Computed values

According to transition-state theory on r2SCAN+rVV10, the reaction Mo(MeCp)(CO)2(NO) → O* + C8H7MoNO2* (Mo(MeCp)(CO)2(NO) = dicarbonyl(methylcyclopentadienyl)(nitrosyl)molybdenum) at a full inhibitor layer of bis(dimethylamino)dimethylsilane (bound by SiMe2(NMe2)2 → SiC4H12N* + C2H6N*; 1.3 per nm²) on bare W(110) (1.48 nm² cell, gas at 10 Pa) (remark: not checked against measurements; a spectator ligand has slipped on or left its metal; an unconfirmed saddle; the inhibitors move aside, over an unknown barrier; with estimated vibrations) has a log10 of the net turnover frequency in s⁻¹ at 150 °C, neglecting competing reactions of 3.6, a log10 of the net turnover frequency in s⁻¹ at 250 °C, neglecting competing reactions of 2.0 and a log10 of the net turnover frequency in s⁻¹ at 350 °C, neglecting competing reactions of 0.9.
At the B3LYP-D4/C-PCM with 12 explicit outer waters level, aqueous [WOF3(H2O)2] (octahedral, doublet) shows an average bond distance r(W–F) of 1.966 Å, an average W–O(oxo) bond length of 1.714 Å, a d_avg(W–OH₂) of 2.162 Å, a total number of HBs donated to the outer solvating waters of 4 and a nHB accepted from outer-shell waters of 4.